| formula | symmetry | case | functional | remark | result |
|---|---|---|---|---|---|
| HfZrO4 | Pc | Sr–Sc complex (Sr_Hf–Sc_Hf), polar orthorhombic phase, Hf and Zr in alternate (001) planes, charge 0, spin 1/2, about C1 symmetry, nucleus: O with 1 O at 2.08 Å, 2 Zr at 2.19 to 2.32 Å and 2 Hf at 2.20 to 2.25 Å, 2.08 Å from the atom with the most spin | r2SCAN on HSE06 geometries | a lower, rearranged state exists | quadrupole coupling eQVzz/h of ¹⁷O -5.13 MHz; net spin on the atom (in its Voronoi cell) 0.343 electrons |
| H_O in a-InSbO (In:Sb = 5:1) | - | - | DD-PBE0 | a learned potential made the glass; not checked against measurements; in r2SCAN it would probably ionise first at some sites | standard deviation over sites of the lowest single-hop barrier (charge +1, from H on metal to a hydroxyl) 0.58 eV; standard deviation over sites of the lowest single-hop barrier (charge +1, H moves among the metals) 0.65 eV |
| clean (110)-oriented AlAs surface | - | reaction GaCl3(g) → GaCl2* + Cl* (dissociative adsorption; GaCl2 goes to the As atom and Cl to the Al atom) at two bonded surface atoms (bare Al and bare As), simulation cell of area 1.36 nm² | HSE06-D3(BJ)//r2SCAN+rVV10 | its k-points omit Γ, so the gap may be too wide | theoretical gap of the thin slab with its surface states (before the step) 2.20 eV; highest occupied level of the slab (before the step, relative to vacuum) -6.00 eV; lowest unoccupied level of the slab (before the step, relative to vacuum) -3.80 eV |
| AlN | - | Re substituting for Al (Re_Al), total spin moment of 5 μB in the -1 charge state and 4 μB in the -2 charge state, with a metastable structure in the -2 charge state | HSE | such barriers missed their lab check, and real ones can be far lower | classical capture barrier from the configuration-coordinate curves (electron capture at charge -1) 0.03 eV; Marcus capture barrier (electron capture at charge -1) 0.03 eV |
| Al(C2H5)3 adsorbed on Al-terminated θ-CuAl2(001) precovered with 3.3 (Cp) per nm² | - | A = 1.83 nm² | RPBE//rev-vdW-DF2 | the same calculation in rev-vdW-DF2 missed its lab check on clean surfaces | adsorption energy (negative if bound) 0.21 eV |
| Ti2CN | I41/amd | Ta on Ti's site, an ordered alloy | RPBE on r2SCAN geometries | not checked against measurements | solution energy (against bulk Ta and bulk Ti) 0.75 eV |
| one F atom replacing one O atom in amorphous In-Zn oxide (In:Zn atomic ratio 2:1) | - | O site, d(O–Zn) = 1.89, 1.98 Å and d(O–In) = 2.15, 2.18 Å in the defect-free cell, E_F = E_CBM, chemical potentials from ½F2 and ½O2 | HISS | a learned potential made the glass; not checked against measurements; one site in one model; includes a lasting rearrangement of the glass | formation energy (charge +1) -1.06 eV |
| bare Cu(111) | - | reaction Co(C5H5)(CO)* → Co(C5H5)* + CO* (further dissociation; following CoCp(CO)2 → Co(C5H5)(CO)* + CO*; the grafted Co is bonded to three Cu of the surface), 0.88 nm² cell | r2SCAN+rVV10 | not checked against measurements | reaction energy 0.61 eV; reaction energy (to the product, at the best site found) 0.55 eV |
| C dangling bond back-bonded to three Si atoms near the interface of SiO2 on the polar (0001) and (000-1) faces of 4H-SiC | - | 0.8 Å into the 4H-SiC from interface 2, the C face, (000-1), of 4H-SiC against SiO2, total charge 0, reaction: C-F → bare C + F in a nearby bond | RPBE | one path at one site in one model; not checked against measurements | forward barrier 4.37 eV |
| uptake of one H3PO4 by [Ta(HPO4)(OH)4(H2O)]⁻ in water, releasing 2 H2O and forming [Ta(HPO4)(H2PO4)(OH)3]⁻ | - | ligand, in any protonation state: phosphate | ωB97M-V/SMD//B3LYP-D4 with 12 explicit outer waters plus a DLPNO-CCSD(T) correction found without them | not checked against measurements, and ωB97M-V/SMD's mean absolute error on binding constants is 2.5 log units | log10 of the equilibrium constant at 25 °C 5.7 |
| elementary step H2O* → OH* + H* on Ru(0001) precovered with 1.9 cyclopentadienyl groups per nm² | - | A = 1.59 nm² | RPBE//rev-vdW-DF2 | not checked against measurements | reaction energy (each species adsorbed separately) -0.34 eV |
| m-ZrO2 | - | Ti–Hf complex (Ti_Zr–Hf_Zr), charge -2, spin 1, about C1 symmetry, nucleus: Zr with 7 O at 1.98 to 2.32 Å, 3.93 Å from the atom with the most spin | r2SCAN on HSE06 geometries | hardly checked against measurements for such a metal; the isotropic part is numerically unsure by about 3 MHz; the isotropic part lacks core polarization; in a test radical the isotropic part was over 25% off the all-electron value | isotropic ⁹¹Zr hyperfine coupling a 1.55 MHz |
| protonolysis reaction B(CH3)(OH)2(g) + H2O(g) → B(OH)3(g) + CH4(g) | - | - | CCSD(T)//ωB97X-D3(BJ) | the same calculation in ωB97M-V missed its lab check on activation energies | activation enthalpy at 298 K (from separated reactants, singlet path) 155.4 kJ/mol |
| B-Nb2O5 | - | Sc substituting for Nb (Sc_Nb) | DD-RSH-CAM | - | displacement of the Sc atom from the lattice site (charge 0) 0.14 Å |
| InAlP2 | P-4m2 | Zr on Al's site | HSE | - | distance from the Zr atom to its nearest neighbour, P (charge +1) 2.53 Å; displacement of the Zr atom from the lattice site (charge +1) 0.01 Å; distance from the Zr atom to its nearest neighbour, P (charge 0) 2.54 Å; displacement of the Zr atom from the lattice site (charge 0) 0.01 Å; distance from the Zr atom to its nearest neighbour, P (charge -1) 2.55 Å; displacement of the Zr atom from the lattice site (charge -1) 0.02 Å |
| c-In2O3 | - | Zn–N complex (Zn_In–N_O), charge +1, spin 1/2, on the In site with 6 O at a mean 2.19 Å, about C1 symmetry, nucleus: In with 5 O at 2.09 to 2.19 Å, 3.44 Å from the atom with the most spin | r2SCAN on HSE06 geometries | the isotropic part lacks core polarization | isotropic ¹¹⁵In hyperfine coupling a -8.36 MHz; axial ¹¹⁵In hyperfine coupling b (A∥ = a + 2b) 1.51 MHz |
| 4H-SiC(0001) passivated with one OH group per surface silicon | - | band of the Si-O stretch of OH bonded to Si (3 modes per cell) at the reacting site before the step O-H* + SiMe3(NMe2) → O-SiMe3* + HNMe2, simulation cell of 1.0 nm² | r2SCAN+rVV10 | not checked against measurements; an idealized termination | infrared intensity (per cell, field normal to the surface) 100 km/mol |
| diffusion of the pair of substitutional S and a vacancy on Ni sites along the coincidence interface of NiAl(110) with Si-terminated 3C-SiC(111) | - | periodic interface cell with 10:14 surface cells, 10.9° between the lattices, SiC strain 1.4% × -0.6% | GGA-PBEsol | the same calculation in r2SCAN missed its lab check; an idealized interface | segregation energy from the same defect in bulk NiAl (negative if bound) -2.24 eV |
| (01-12)-oriented TaN surface | P-6m2 | WC-type structure, 16.3 Å slab, cut between atomic planes 0.42 Å apart, with N outermost on one side and Ta on the other, reconstructed in a cell of 2.94 × 11.69 Å, on the side cut with Ta outermost, for the Ta atom 2.41 Å below the outermost atom | r²SCAN | r2SCAN probably overstates the clean faces' magnetism | Bader charge 1.66 e; shortest Ta-N distance 2.174 Å; atomic magnetic moment 0.01 μB |
| β-Si3N4 | P63/m | B on Si's site next to C on N's site, on the N site with 3 Si neighbours at a mean 1.74 Å, net spin 1 μB at charge -1 and 0 μB at charge -2, in a metastable form at charge -1 | r²SCAN | the pair isn't bound at some charges; such values missed their lab check | relaxation energy (charge -1, from the geometry of charge -2) 0.76 eV; Huang Rhys factor (charge -1, from the geometry of charge -2) 9.1; effective phonon energy (charge -1, along the -1/-2 configuration coordinate) 73 meV; relaxation energy (charge -2, from the geometry of charge -1) 0.75 eV; Huang Rhys factor (charge -2, from the geometry of charge -1) 8.9; effective phonon energy (charge -2, along the -1/-2 configuration coordinate) 74 meV |
| one Sb_Si substitutional defect at 2.7 Å depth under the h-MoSi2(10-11) surface with Si termination | - | - | rev-vdW-DF2 | this method missed its lab check on pure metals | substitution energy (Sb taken from gaseous SbH3 minus 3/2 H2, Si returned to solid Si) 0.40 eV; segregation energy (from the like site 4.5 Å deep, negative if this site is favored) -0.24 eV |
| the reaction CHCCH* → CHC* + CH* on Ni/Si-terminated NiSi(111) precovered with 13.0 O per nm² | - | 1.16 nm² cell | RPBE//rev-vdW-DF2 | the surface itself rearranges; the layer rearranges into a lower form than its reference; the layer has a lower arrangement that the search missed; the barrier may be too high, as the path starts above the reactants' lowest state; counts from the reactant's rearranged layer; the top may be too high, as its layer is in a higher form than the reactant's; may include a further rebuilding of the surface | activation barrier from the adsorbed reactant 2.46 eV |
| interstitial Zn near the interface of amorphous HfO2 on amorphous In3GaZn2O8 | - | 2.7 Å into the amorphous In3GaZn2O8 from interface 2, bonded to 4 O at charge +2 | HISS | one site in one model; shallow levels aren't counted | stable charge across the gap of amorphous In3GaZn2O8 2 e |
| Ga dangling bond with three N back-bonds where Ge replaces the Ga, near the Si3N4/GaN interface on the polar faces | - | 0.6 Å from the Si3N4/Ga-face GaN(0001) interface (interface 1), on the GaN side | r²SCAN | one site in one model; shallow levels aren't counted | stable charge with the Fermi level at the VBM of GaN 2 e; stable charge with the Fermi level at the CBM of GaN 0.00 e |